DFT-r2SCAN gives an O atom (bonded to 3 Ga; 3.33 Å from the defect) at an O vacancy (charge +2; the missing O was bonded to 3 Ga; nearest metals Ga at 2.0 Å, Ga at 2.1 Å, Ga at 2.7 Å, Ga at 2.9 Å and Ga at 3.3 Å) in amorphous Ga-Zn oxide (Ga:Zn = 5:1) (remark: not checked against measurements; a learned potential made the glass; includes a lasting rearrangement of the glass; without the cell's charged background, about 0.2 eV higher per unit of positive charge; with the core hole its sign may differ) an initial-state O 1s binding-energy shift (relative to its element's mean in the defect-free film) of 0.25 eV and an initial-state O 1s binding-energy shift (relative to the same atom without the defect) of -0.32 eV.

DFT-r2SCAN gives Cu at an interstitial site complexed with Zr substituting for Hf in monoclinic HfO$_{2}$ (defect charge of +1) a Bader charge of Hf (one atom 3.1 Å from the defect's centre) of 2.66 e, a Bader charge of O (one atom 3.1 Å from the defect's centre) of -1.35 e, a Bader charge of Hf (one atom 3.2 Å from the defect's centre) of 2.62 e, a Bader charge of O (one atom 3.2 Å from the defect's centre) of -1.35 e, a Bader charge of Hf (one atom 3.3 Å from the defect's centre) of 2.60 e and a Bader charge of O (one atom 3.6 Å from the defect's centre) of -1.36 e.

ωB97M-V//ωB97X-D3(BJ) predicts that the gas-phase ion-pair formation e⁻ + Ta(NtBu)(NMe2) → Ta(NtBu)⁻ + NMe2⁺ (rearranged) + e⁻ (remark: not checked against measurements) has a thermochemical threshold energy at 0 K of 9.01 eV.

ωB97M-V/SMD//B3LYP-D4 predicts that Si-Si bond oxidation in an aqueous medium with ClO⁻ as the oxidant (silicon represented by a SiH$_{2}$(OH)-SiH$_{3}$ cluster) (alternative path (not the lowest found) via multi-step oxidation, 3 extra explicit waters, 1 M etchant) (remark: this method missed its lab check; only the oxidant's O transfer was searched, and its Cl transfer may be much faster) has a Gibbs energy barrier at 25 °C (largest rise from the reactants or any minimum reached first) of 44.0 kJ/mol.

r²SCAN ΔSCF on r²SCAN+rVV10 geometries predicts that a surface O atom (bonded to 3 La, and to In of the adsorbate; 0.8 Å below the adsorbate-free surface's top heavy atom) beside the adsorbed product of the step O-H* + InMe3 → O-InMe2* + CH4 on hydroxylated h-La$_{2}$O$_{3}$(0001) with 10.0 OH nm⁻² (adsorbed at a surface density of 0.83 × 10¹⁴ per cm²) (remark: its lab check passed, but had no case like this; one of several forms of this termination; the surface is metastable, as it has a lower form; the substrate's O line converged slowly; the product may have lower forms; a little less sure, as it converged slowly) has a core-level O 1s binding-energy shift (relative to the substrate's own line) of 0.56 eV and a final-state (screening) part of the O 1s shift (relative to the substrate's own line) of 0.20 eV.

DFT-r2SCAN predicts that an O atom (bonded to 1 Ga and 2 Zn; 3.75 Å from the defect) at an O vacancy (charge +2; the missing O was bonded to 2 Ga and 1 Zn; nearest metals Zn at 2.0 Å, Ga at 2.4 Å, Ga at 3.0 Å, Zn at 3.5 Å and In at 3.6 Å) in amorphous indium gallium zinc oxide with an atomic ratio of In:Ga:Zn = 1:4:1 (remark: such values missed their lab check; a learned potential made the glass) has a quadrupole coupling C_Q of ¹⁷O of 4.55 MHz and a field-gradient asymmetry η of 0.52.

HSE06 at r²SCAN's lattice predicts that Si substituting for Hf complexed with Si substituting for Hf in ordered Hf$_{0.5}$Zr$_{0.5}$O$_{2}$ [Pc, No. 7] (polar orthorhombic phase, Hf and Zr in alternate (001) planes, charge 0, C1 symmetry, local vibrational mode: the highest of 3 found about its light atoms, mostly of atoms other than the defect's Si and Si) (remark: its lab check passed, but had no case like this; may lie within the host's longitudinal optical band) has a harmonic wavenumber (96-site cell, one k-point) of 833 cm-1.

HSE06//r²SCAN+rVV10 predicts that rutile SnO$_{2}$(110), initially bare, after 1.6 H per nm² were adsorbed (1.29 nm² surface cell) (remark: electrons probably enter the slab's conduction band, so it's sensitive to the cell and method; sensitive to the slab's thickness) has a shift of the vacuum level from the unmodified surface (against the potential deep in the slab) of -1.43 eV.

DFT-r2SCAN predicts that Cd substituting for Zr in monoclinic O$_{2}$Zr (spin state with total moment 1 μB for defect charge -1 and 0 μB for defect charge -2) (remark: one charge is never the lowest (negative U); such barriers missed their lab check, and real ones can be far lower) has a classical capture barrier from the configuration-coordinate curves (electron capture at charge -1) of 1.48 eV.

DFT-r2SCAN predicts that Hf-site Ga near the a-HfO$_{2}$/a-In$_{3}$GaZn$_{2}$O$_{8}$ interface (0.1 Å from interface 1 in a-In$_{3}$GaZn$_{2}$O$_{8}$, coordinated by 6 O) (remark: one site in one model; involves a charge at which the stack's own anions bond to each other; the same calculation in HSE06 missed its lab check) has an effective correlation energy U (charge 0) of -0.36 eV.

DFT-r2SCAN gives an O atom (bonded to 1 In and 3 Zn; 3.42 Å from the defect) at an O vacancy (charge +2; the missing O was bonded to 2 In and 2 Zn; nearest metals Zn at 2.1 Å, Zn at 2.3 Å, In at 2.4 Å, In at 2.4 Å and Zn at 2.8 Å) in amorphous ternary oxide containing indium and zinc in a mole ratio of 1 to 2 (remark: such values missed their lab check; a learned potential made the glass; includes a lasting rearrangement of the glass) a quadrupole coupling C_Q of ¹⁷O of -1.85 MHz and a field-gradient asymmetry η of 0.85.

r²SCAN on HSE06 geometries predicts that Cd on Ga's site next to Cd on Ga's site in wurtzite GaN [P63mc] (charge +1, spin 3/2, about C1 symmetry, nucleus: N with 3 Ga at 1.94 to 1.96 Å and 1 Cd at 2.23 Å, 3.6 Å from the atom with the most spin) has a quadrupole coupling eQVzz/h of ¹⁴N of 0.74 MHz and a net spin on the atom (in its Voronoi cell) of 0.236 electrons.

RPBE predicts that V_O near the interface of HfO$_{2}$/SiO$_{2}$ on Si$_{0.5}$Ge$_{0.5}$(001) pseudomorphically strained to Si (0.3 Å into the Si0.5Ge0.5 from interface 1, the upper (001) face of Si0.5Ge0.5 against SiO2, total charge 0, reaction: Si-Si + H2O → Si-OH + H-Si) (remark: one path at one site in one model; not checked against measurements) has an energy of the initial state relative to the neutral site alone and H2O in the gas of -0.95 eV, an energy of the transition state relative to the neutral site alone and H2O in the gas of 2.12 eV and an energy of the final state relative to the neutral site alone and H2O in the gas of 0.72 eV.

r²SCAN ΔSCF on r²SCAN+rVV10 geometries predicts that a surface O atom (bonded to H and Ga, and to Zn of the adsorbate; 0.2 Å below the adsorbate-free surface's top heavy atom; one of 2 alike) beside the adsorbed product of the step O-H* + O-ZnEt* → (O)2Zn* + C2H6 (earlier: ZnEt2 binds at O-H and loses Et as C2H6) on hydroxylated β-Ga$_{2}$O$_{3}$(010) (5.8 terminal OH/nm², 5.8 bridging OH/nm²) (adsorbed at a surface density of 0.73 × 10¹⁴ per cm²) (remark: its lab check passed, but had no case like this; the product may have lower forms) has a core-level O 1s binding energy (from the vacuum level of the adsorbate-free surface, calibrated to one measured line) of 537.34 eV, a core-level O 1s binding-energy shift (relative to the substrate's own line) of 1.60 eV, an initial-state part of the O 1s shift (relative to the substrate's own line) of 0.68 eV and a final-state (screening) part of the O 1s shift (relative to the substrate's own line) of 0.92 eV.

RPBE ΔSCF on r²SCAN+rVV10 geometries predicts that a C atom (bonded to 2 C and Co, and to Ir of the surface) of intact adsorbed dicobalt hexacarbonyl tert-butylacetylene on clean (111) surface of iridium (adsorbed at a surface density of 0.63 × 10¹⁴ per cm²) (remark: not checked against measurements; partly dissociated, with a bond stretched by over 18%; at best metastable, as a reacted form is lower) has a core-level C 1s binding-energy shift (relative to C bonded to 2 C and 2 Co in gaseous CCTBA, after adding the adsorbate-free surface's work function) of -1.16 eV.

optB88-vdW//rev-vdW-DF2 gives the reaction Ru(EtCp)(dmpd)* + O* → Ru(CH3C(CH2)CHC(CH2)CH2)(EtCp)* + OH* on Ru(10-15) precovered with 5.9 O per nm² (1.69 nm² cell, dmpd: 2,4-dimethylpentadienyl) (remark: the same calculation in rev-vdW-DF2 missed its lab check on clean surfaces' barriers; the layer rearranges into a higher form than its reference, and a lower one may exist; the barrier may be far too high, as the path may not begin at the reactant's lowest pose; the search may have missed a lower arrangement of the layer) an activation barrier from the separately adsorbed reactants of 2.52 eV.